DFT results

double perovskite neodymium magnesium titanate by r²SCAN => C11 303 GPa, C12 119 GPa, C13 117 GPa, C22 239 GPa, C23 106 GPa, C33 285 GPa
1T-titanium ditelluride in No. 164 by r2SCAN+rVV10 => C11 84.8 GPa, C12 20.9 GPa, C13 16.0 GPa, C33 32.7 GPa, C44 15.7 GPa, C14 -5.6 GPa